Calculated properties

HSE06 hybrid DFT predicts that the (100) surface plane of Ag1 Bi1 K2 (Cmcm, No. 63) (top layer K, then AgBi, from the bulk band edges) has an electron affinity of 1.02 eV.

HSE06 hybrid DFT gives the (0001) surface of K2TiF6 (P-3m1) (ending in K over 3 F, from the bulk band edges) an electron affinity of 2.46 eV.